Computed values

Formula; Space group; Functional; Result
CsAu(SeO4)2; C2/m, No. 12; r2SCAN meta-GGA; "electron density of states mass 7.5 m_e; effective density of conduction states at 300 K 5.2e+20 per cm³; distance to the next conduction band 3.03 eV; hole mass 5.2 m_e; hole density of states mass 13 m_e; effective density of valence states at 300 K 1.1e+21 per cm³"
Ag2MgNiF6; Fm-3m; r2SCAN+U; "electron density of states mass 0.47 m_e; effective density of conduction states at 300 K 8.1e+18 per cm³; distance to the next conduction band of its spin 2.47 eV; hole mass 5.3 m_e; hole density of states mass 7.3 m_e; effective density of valence states at 300 K 4.9e+20 per cm³"
PbZnF6 (lead zinc fluoride); R-3, No. 148; r2SCAN meta-GGA; "electron density of states mass 0.66 m_e; effective density of conduction states at 300 K 1.3e+19 per cm³; hole mass 2.6 m_e; hole density of states mass 12 m_e; effective density of valence states at 300 K 1e+21 per cm³; distance to the next valence band 0.00 eV"
CaMnO(BO3); Pnma, No. 62; r2SCAN+U; "electron density of states mass 2.7 m_e; effective density of conduction states at 300 K 1.1e+20 per cm³; distance to the next conduction band of its spin 0.00 eV; distance to the conduction bottom of the other spin 1.05 eV; hole mass 2.3 m_e; hole density of states mass 1.6 m_e"
Li-V-Co-Ga compound LiVCoGa; F-43m, No. 216; r2SCAN meta-GGA; "electron density of states mass 1.7 m_e; effective density of conduction states at 300 K 5.7e+19 per cm³; distance to the next conduction band 0.20 eV; hole mass 0.57 m_e; hole density of states mass 1.8 m_e; effective density of valence states at 300 K 6e+19 per cm³"
BiClF8; P-1, No. 2; r2SCAN+rVV10; "electron density of states mass 2.5 m_e; effective density of conduction states at 300 K 1e+20 per cm³; distance to the next conduction band 0.01 eV; hole mass 22 m_e; hole density of states mass 18 m_e; effective density of valence states at 300 K 2e+21 per cm³"
C11H15ClN4O; P-1, No. 2; r2SCAN+rVV10; "electron density of states mass 13 m_e; effective density of conduction states at 300 K 1.1e+21 per cm³; distance to the next conduction band 0.00 eV; hole mass 6.9 m_e; hole density of states mass 6.2 m_e; effective density of valence states at 300 K 3.9e+20 per cm³"
Rb3Br2Cl; P-3m1, No. 164; r2SCAN+rVV10; "electron density of states mass 0.39 m_e; effective density of conduction states at 300 K 6.2e+18 per cm³; distance to the next conduction band 1.35 eV; hole mass 5.1 m_e; hole density of states mass 6.7 m_e; effective density of valence states at 300 K 4.3e+20 per cm³"